{"compound": "SiO2 on (001) silicon (model 3)", "system": "Si dangling bond (backed by three Si, a centre of the Pb family) near the interface, 0.9 Å into the Si from interface 1, total charge 0, reaction: Si-H + H2O → Si-OH + H2", "method": "HSE06", "remark": "one path at one site in one model; the reactants have a lower arrangement; not checked against measurements", "ΔE_IS relative to a lone neutral passivated DB and H2O gas [eV]": 0.28}